compound & symmetry & case & method & remark & result \\
\hline
CsCl-type FeSi & - & (110)-plane biaxial strain: -2% & TPSS & - & mean carrier speed at the Fermi energy 1.613 10⁵ m/s; E$_{strained}$ − E$_{unstrained}$ 12.81 meV atom⁻¹; mean biaxial stress (tension positive) -10.54 GPa \\
L12 Ni$_3$Ge & - & (111)-plane biaxial strain: -3% & DFT-PBEsol & - & mean carrier speed at the Fermi energy 1.545 10⁵ m/s; E$_{strained}$ − E$_{unstrained}$ 29.11 meV atom⁻¹; mean biaxial stress (tension positive) -15.10 GPa \\
tetragonal Au$_2$MgSr & P4/mmm & using the CaMgAu$_2$ cell parameters & AM05 & doubtful & mean carrier speed at the Fermi energy 6.903 10⁵ m/s \\
rhombohedral MgPdSrBa & R3m & - & DFT-PBEsol & doubtful & mean carrier speed at the Fermi energy 2.934 10⁵ m/s \\
Nb2MoZn & P4/mmm & -2.25% uniaxial strain along [110], other dimensions held & rSCAN & doubtful & mean carrier speed at the Fermi energy 4.375 10⁵ m/s \\
tetragonal Pt$_2$Mo & I4/mmm & - & DFT-r2SCAN & - & mean carrier speed at the Fermi energy 2.407 10⁵ m/s; polarization-averaged intraband plasma energy 2.637 eV; ω$_p$ (basal plane) 2.795 eV; Drude plasma energy ħω_p along the c axis 2.289 eV; direction-averaged ρλ 28.17 10⁻¹⁶ Ω m²; ρλ figure of merit for basal-plane transport 26.75 10⁻¹⁶ Ω m² \\
tetragonal RhZrHf$_2$ & P4/mmm & - & DFT-PBEsol & doubtful & mean carrier speed at the Fermi energy 3.135 10⁵ m/s \\
hcp Ir & P6$_3$/mmc & - & TM & doubtful & mean carrier speed at the Fermi energy 5.301 10⁵ m/s \\
tetragonal GaYSi$_2$ & P4/mmm & - & PBEsol+SOC & doubtful & mean carrier speed at the Fermi energy 7.299 10⁵ m/s \\
tetragonal InPdTiMg & P4mm & - & DFT (LDA) & doubtful & mean carrier speed at the Fermi energy 2.691 10⁵ m/s \\
hcp Cd & P6$_3$/mmc & uniaxial strain ∥ [11-20]: -2.25% & DFT-HSE06 & doubtful & mean carrier speed at the Fermi energy 12.04 10⁵ m/s \\
orthorhombic Pt$_3$Rh & Pmmm & - & DFT (LDA) & doubtful & mean carrier speed at the Fermi energy 3.285 10⁵ m/s \\